First-principles data

Rb₂CdSeSO₆ (space group R-3m), R-3m-ordered, unlike-pair fraction 0% by MACE-MPA-0+D3(BJ) (machine-learned potential) -> relative energy vs. R3m ordering 0.495 meV per atom
ordered GaP₀.₅Sb₀.₅ (space group P-4m2) by LDA (remark: doubtful: it includes the strain energy of another functional's geometry) -> relative energy vs. R3m ordering -12.60 meV per atom
ordered Cd₀.₅Hg₀.₅S (space group Ima2) by Stillinger-Weber (force field) -> relative energy vs. R3m ordering -0.010 meV per atom
Cs₄SnTeS₃ (space group Cc) by PW91 (remark: doubtful: it includes the strain energy of another functional's geometry) -> relative energy vs. R3m ordering -7.112 meV per atom
CuPt-ordered GaAs₀.₅Sb₀.₅, Pm-ordered, unlike-pair fraction 50% by PET-MAD-S 1.6 (machine-learned potential) -> relative energy vs. R3m ordering 0.147 meV per atom
CuAu-ordered In₀.₅Ga₀.₅Sb by HSEsol (remark: doubtful: it includes the strain energy of another functional's geometry) -> relative energy vs. R3m ordering -6.970 meV per atom
LiGaSe₂ (space group R3m), Pm-ordered, unlike-pair fraction 50% by PBEsol+D3(BJ) (remark: doubtful: it includes the strain energy of another functional's geometry) -> relative energy vs. R3m ordering 0.086 meV per atom
ordered In₀.₅Ga₀.₅N (space group F-43m) by GFN1-xTB (tight binding) -> relative energy vs. R3m ordering 2.515 meV per atom
ordered InP₀.₅As₀.₅ (space group Ima2) by HSE (remark: doubtful: it includes the strain energy of another functional's geometry) -> relative energy vs. R3m ordering -0.625 meV per atom
Y₃Sc₄N₇ (space group R-3m), R-3m-ordered, unlike-pair fraction 29% by HSEsol (remark: doubtful: it includes the strain energy of another functional's geometry) -> relative energy vs. R3m ordering -0.135 meV per atom
TaSSe (space group P2/m) by LDA (remark: doubtful: it includes the strain energy of another functional's geometry) -> relative energy vs. R3m ordering -8.106 meV per atom
Al₂NP (space group Ima2) by AM05 (remark: doubtful: it includes the strain energy of another functional's geometry) -> relative energy vs. R3m ordering -26.82 meV per atom
ordered AlP₀.₅Sb₀.₅ (space group R3m), Pm-ordered, unlike-pair fraction 50% by GGA-PBEsol -> relative energy vs. R3m ordering 0.000 meV per atom